First-principles data

polar orthorhombic ZrO2 with Ti substituting for 6.25% of the cations, film orientation (001), +3% biaxial strain, Zr30Ti2O64 simulation cell, one quasi-random structure / r2SCAN+rVV10 / V per cation: 35.17 Å³ / mean anion polar displacement (fluorite reference): 0.210 Å / half the trace of the in-plane stress tensor (tensile positive): 9.3 GPa
wurtzite AlN with B on 25% of the cation sites, with the dopants confined to every second basal plane, stress-free, Al36B12N48 cell, lowest unconstrained path found for polarization reversal in 48 formula units / r2SCAN+rVV10 / volume per cation site at the transition state: 19.46 Å³ / c/a ratio at the transition state: 1.595 / theoretical E_gap (at the transition state): 3.5 eV